Simulation summary

Q: What does r²SCAN+rVV10 give for Cs₂HfBrCl₅ [I4mm]?
A: The volume is 31.1 Å³/atom.

Q: What does r²SCAN+U give for LiCo8O16 [P1]?
A: The volume is 10.4 Å³/atom.